{"compound": "KNaPt4Se3S3", "space_group": "Cm, #8", "method": "PBE", "remark": "doubtful", "hole mass (harmonic mean over directions) [m_e]": 1.284}
{"compound": "SrZrO3", "space_group": "P63/mmc", "method": "RPBE", "hole mass (harmonic mean over directions) [m_e]": 1.624}
{"compound": "MgLaLuO4", "space_group": "I4mm", "method": "SevenNet-0 (machine-learned potential)", "remark": "without LO-TO splitting", "highest zone-center phonon [cm⁻¹]": 759}
{"compound": "indium gallium nitride InGaN2", "space_group": "P-4m2, #115", "method": "PBEsol", "elastic constant C33 [GPa]": 220.1, "elastic constant C44 [GPa]": 105.0, "Poisson's ratio (Hill average)": 0.298, "Vickers hardness (empirical estimate) [GPa]": 11.16, "longitudinal speed of sound in a polycrystal [km/s]": 6.228, "transverse speed of sound in a polycrystal [km/s]": 3.340}